baddeleyite-type hafnium oxide, N-N pair (N_O–N_O), on O bonded to 3 Hf at 2.08 Å on average and O bonded to 3 Hf at 2.08 Å on average, magnetization 1 μB per cell at charge +3 and 2 μB per cell at charge +2, not the lowest-energy form at charge +2 by HSE06 (remark: it has rearranged away from the named sites; the host also self-traps holes; such barriers missed their lab check, and real ones can be far lower) → E_b,p (classical, CC diagram, q = +2 before capture) 0.14 eV, Marcus barrier for hole capture in charge state +2 0.13 eV
4H-silicon carbide, Mg-Sc pair (Mg_Si–Sc_Si), 4H polytype, charge 0, spin 3/2, on the hexagonal site of Si and the quasi-cubic site of Si, about Cs symmetry, nucleus: Si with 4 C at 1.85 to 1.89 Å, 3.49 Å from the atom with the most spin, mean of 2 alike by PBEsol on HSE06 geometries (remark: the ground state is unsure; the isotropic part lacks core polarization) → ²⁹Si Fermi contact term 5.45 MHz, silicon-29 dipolar hyperfine coupling constant (A∥ − A_iso)/2 -0.44 MHz
a-GaZnO (Ga:Zn = 5:1), O atom (bonded to 2 Ga and 1 Zn; 3.04 Å from the defect) at interstitial H (charge -1; as a hydroxyl; nearest metals Ga at 2.4 Å, Zn at 2.5 Å, Zn at 2.5 Å, Ga at 2.6 Å and Ga at 2.7 Å) by r2SCAN (remark: such values missed their lab check; a learned potential made the glass; metals trap two of the electrons; includes a lasting rearrangement of the glass) → C_Q(¹⁷O) 4.96 MHz, quadrupole asymmetry parameter η 0.59
alpha-molybdenum trioxide (space group Pnma), Au-for-Mo substitution (Au_Mo), μ_i = μ_i(pure element) for every species by rev-vdW-DF2 with HSE06 band edges (remark: not checked against measurements) → formation energy for E_F in the middle of the band gap 10.22 eV, defect charge state q (E_F at midgap) 0.00 e